DFT results

RhPtAl2 intermetallic (P4/mmm, #123) by PET-OMAD-S (machine-learned potential) → mean atomic volume 13.7 Å³ per atom
Y2AlGaO6 (yttrium aluminum gallium oxide) (R-3, #148) by GGA-PBE → electron band mass 0.55 m_e